First-principles data

When HfSe2 in P21/c (+2% biaxial strain in the (100) plane, other dimensions held) is calculated with r2SCAN (remark: without LO-TO splitting), the highest Γ-point phonon frequency is 235 cm^-1.